Calculated properties

Crystal, Case, Functional, Remark, "Common logarithm of the net per-site reaction rate in s⁻¹ at 250 °C, competition from other reactions ignored", "Common logarithm of the net per-site reaction rate in s⁻¹ at 400 °C, competition from other reactions ignored", "Common logarithm of the net per-site reaction rate in s⁻¹ at 550 °C, competition from other reactions ignored"
amorphous HfO2 with 6.7 F per nm², "reaction [C4H9S]* + MoCl5 → Cl* + [C4H9S]MoCl4 at a full inhibitor layer of butanethiol (bound by BuSH + F* → C4H9S* + HF; 4.2 per nm²), less one molecule per cell,, 1.19 nm² cell, gas at 10 Pa", transition-state theory on rev-vdW-DF2//r2SCAN+rVV10, "not checked against measurements; from a constrained structure, not a true saddle; one patch of a glass that a learned potential made; the slab has a lower form; the top may be a constrained point on the way into the layer; with estimated vibrations", 1.4, 0.8, 0.4